{"compound": "pristine Mo(110) surface", "system": "reaction Ti(NMe2)4 → Ti(NMe2)3* + NMe2* (dissociative adsorption), 1.12 nm² cell", "method": "r²SCAN+rVV10", "Bader charge of the reacting Mo atom at the transition state [e]": 0.02, "Bader charge of the reacting Ti atom at the transition state [e]": 1.73, "Bader charge of the reacting N atom at the transition state [e]": -1.20}
{"compound": "bare W(110)", "system": "reaction MoOF4 → MoF4* + O* at a full inhibitor layer of aniline (bound by aniline → C6H6N* + ½ H2; 2.0 per nm²), less one molecule per cell,, 1.48 nm² cell", "method": "r²SCAN+rVV10", "Bader charge of the reacting Mo atom at the transition state [e]": 1.61, "Bader charge of the reacting O atom at the transition state [e]": -1.14}
{"compound": "amorphous SiO2 with 4.1 OH/nm²", "system": "reaction O-H* + MoCl5 → O-MoCl4* + HCl, 1.45 nm² cell", "method": "r²SCAN+rVV10", "remark": "one patch of a glass that a learned potential made; the slab has a lower form", "Bader charge of the reacting Mo atom at the transition state [e]": 2.19, "Bader charge of the reacting Cl atom at the transition state [e]": -0.37}